Calculated properties

We ran DD-r²SCAN on tin-site iridium in rutile tin(IV) oxide (total magnetic moment 2 μB for q = +1 and 1 μB for q = 0) (remark: such values missed their lab check) and found that its reorganisation energy λ for q = +1, starting at the q = 0 equilibrium geometry is 0.71 eV, its SHR in charge state +1, from the geometry of charge state 0 is 12, its effective vibrational energy ħΩ of the charge +1 state along the +1/0 configuration coordinate is 53 meV, its reorganisation energy λ for q = 0, starting at the q = +1 equilibrium geometry is 0.72 eV, its SHR in charge state 0, from the geometry of charge state +1 is 12 and its effective vibrational energy ħΩ of the charge 0 state along the +1/0 configuration coordinate is 53 meV.
We ran rev-vdW-DF2 on an ordered monolayer of the thiol C11H25NS (R-SH → RS* + H*, R = 11-aminoundecyl, H* on a surface anion) on bare monoclinic WO3(001) (remark: this kind of calculation missed its lab check; at one density or more, protons moved, so the layer isn't quite the equation's product) and found that its optimal packing density in terms of energy per molecule, comparing 1.84 and 3.69 is 3.69 molecules/nm².
We ran HSE06-D3(BJ) on r²SCAN+rVV10 geometries on a bilayer of SnSSe (Se-Sn-S from the bottom) on ZrSe2 midway between AbC AbC and AbC BcA stacking (sites lettered from the bottom, anions in capitals, strained to a common lattice) (remark: not checked against measurements; sensitive to the layer spacing, which this method didn't relax) and found that its E − E(AbC AbC) is 36.37 meV per unit cell.
We ran r²SCAN on HSE06 geometries on Al on Ga's site next to Mg on Ga's site in wurtzite GaN (space group P63mc) (charge 0, spin 1/2, about C1 symmetry, nucleus: N with 3 Ga at 1.90 to 1.91 Å and 1 Mg at 2.05 Å, with the most spin) (remark: may not be the lowest state of this charge; not fully relaxed; the cell is far too small for this state) and found that its e²Qq/h (¹⁴N) is -1.55 MHz and its net spin within the atom's Voronoi cell is 0.047 electrons.
When the band of the antisymmetric Rh-O stretch of O bonded to C and three Rh (mixed with the skeletal bend at Rh bonded to O and 9 Rh; the lower in wavenumber of 2 such; one mode per cell) at the reacting site before the step OMe* + H* → MeOH (earlier: MeOH dissociates at a bond to H) on uncovered (111) face of rhodium (cell area 1.0 nm²) is calculated with rev-vdW-DF2 (remark: not checked against measurements), the IIR per cell (E ⊥ surface) is 0.2 km/mol.
We ran TASK on r²SCAN geometries on In2O3 (cubic, Ia-3) with a substitutional Bi content of 4.8×10²⁰/cm³ (1.56% of In lattice sites) (ordered neutral dopants, site CN = 6 (O neighbors), undoped-host lattice (r2SCAN), site sym. -3, w/o SOC) (remark: not checked against measurements; another form is close in energy, and other methods may prefer it; other states lie between the host-like edges) and found that its computed doping-induced band gap change between the host-like band edges is 0.177 eV.
When an interstitial manganese atom in beta-moly disilicide (space group P6_222, No. 180) is calculated with r2SCAN (remark: may be far off, from a poor partition), the Bader charge of the Mn atom in charge state -1 is -1.51 e and the Bader charge of the Mn atom in charge state -2 is -1.68 e.
We ran TASK on r²SCAN geometries on Si3Ge (P-4m2) with Bi on 1.04% of the Si sites (3.8×10²⁰ cm⁻³) (ordered alloy, periodic array of neutral dopants, site beside 2 Si and 2 Ge, at the undoped r2SCAN lattice, site symmetry mm2, no spin-orbit coupling) (remark: not checked against measurements; another form is close in energy, and other methods may prefer it; the sampled k-points may miss some valleys) and found that its EF − E_CBM is 0.331 eV.